First-principles data

With PBEsol at r²SCAN's lattice, we obtain for a silicon–nitrogen defect pair (Si_Al–N_i) in wurtzite AlN (P63mc) (q = 0, point group Cs) a N-N bond distance at the defect site of 1.468 Å and a length of the shortest Si–N bond at the defect center of 1.661 Å.

Calculations on a boron–nitrogen defect pair (B_Ga–N_i) in wurtzite GaN (q = 0, point group Cs) with r2SCAN yield a N-N bond distance at the defect site of 1.362 Å, a length of the shortest B–N bond at the defect center of 1.497 Å and a total spin magnetic moment of 1 Bohr magnetons.